First-principles data

Q: What does r2SCAN+rVV10 give for SnGeSe₂S (#4)?
A: The mean electron effective mass is 0.60 m_e.

Q: What does r2SCAN+D3(BJ) give for a sheet of AcFBrI (R3m) (3 layers)?
A: The mean electron effective mass is 0.57 m_e.

Q: What does WC give for a 2D sheet of WSTe (#6) (2L)?
A: The mean electron effective mass is 0.44 m_e.

Q: What does HSEsol give for Ca₂RbCsH₆ (#225)?
A: The mean electron effective mass is 0.45 m_e.

Task: estimate the LDA result for ZrS2I2 (P-1).
Answer: mean electron effective mass 1.67 m_e

Q: What does WC give for AlZn₂NO₂ (#36)?
A: The mean electron effective mass is 0.24 m_e.

Task: estimate the rVV10 result for ZrSnO₃ (#148).
Answer: mean electron effective mass 1.07 m_e

Q: What does PBEsol give for InAlW₂O₈ (#164)?
A: The mean electron effective mass is 1.77 m_e.

Q: What does rev-vdW-DF2 give for a 2D sheet of Mo₃S₂Se₃Te (#8) (2L)?
A: The mean electron effective mass is 0.55 m_e.

Task: estimate the r2SCAN+D3(BJ) result for Zr₃Hf₃S₂Se₁₀ (#8) (remark: doubtful).
Answer: mean electron effective mass 0.52 m_e

Task: estimate the optB88-vdW result for PtSn₂Se₆ (#162) (remark: doubtful).
Answer: mean electron effective mass 0.13 m_e

Task: estimate the PBEsol result for Al₆AsP₅ (#8) (remark: doubtful).
Answer: mean electron effective mass 0.31 m_e

Task: estimate the PBEsol result for Cd₃MgS₂Te₂ (#8).
Answer: mean electron effective mass 0.11 m_e

Q: What does LAK give for MgS (Cmc21)?
A: The mean electron effective mass is 0.29 m_e.

Task: estimate the r2SCAN result for Na₂HOBr (#11).
Answer: mean electron effective mass 0.38 m_e

Task: estimate the r2SCAN+SOC result for Al₅As₃Sb₂ (#160) (remark: doubtful).
Answer: mean electron effective mass 0.13 m_e

Task: estimate the rVV10 result for PdLi₂Br₆ (#162).
Answer: mean electron effective mass 1.79 m_e

Q: What does r2SCAN+rVV10 give for Cs2KCr3Te6 (C2/m) (remark: doubtful)?
A: The mean electron effective mass is 0.31 m_e.

Q: What does vdW-DF3-opt1 give for WAg₂Se₄ (#121)?
A: The mean electron effective mass is 1.19 m_e.

Q: What does r2SCAN give for Sn₂SiSe₄ (#8)?
A: The mean electron effective mass is 0.49 m_e.

Q: What does PBEsol give for SnSr₂S₃ (#15) (remark: doubtful)?
A: The mean electron effective mass is 0.58 m_e.

Q: What does AM05 give for SrBa₂S₃ (#164)?
A: The mean electron effective mass is 0.41 m_e.

Q: What does r2SCAN give for Mn₂SrF₆ (#162)?
A: The mean electron effective mass is 0.54 m_e.

Task: estimate the HSE06 result for Tl₂GeF₆ (#225).
Answer: mean electron effective mass 0.54 m_e

Task: estimate the r2SCAN result for Cs3KSc4Te8 (Imm2) (remark: doubtful).
Answer: mean electron effective mass 0.65 m_e

Task: estimate the PBEsol result for Al₂GaAs₃ (#36).
Answer: mean electron effective mass 0.29 m_e

Q: What does PBEsol give for MgSrLiSiN₃ (#12)?
A: The mean electron effective mass is 0.38 m_e.

Task: estimate the r2SCAN result for Zn₈HgCdSe₆Te₄ (#5).
Answer: mean electron effective mass 0.10 m_e

Task: estimate the r2SCAN result for GaInS₃ (#9).
Answer: mean electron effective mass 0.26 m_e

Q: What does r2SCAN give for TlY₂RbS₄ (#187)?
A: The mean electron effective mass is 0.85 m_e.

Task: estimate the PBEsol result for CsRb2MgBr5 (Immm).
Answer: mean electron effective mass 0.35 m_e

Task: estimate the r2SCAN result for NbY₃O₇ (#20).
Answer: mean electron effective mass 1.17 m_e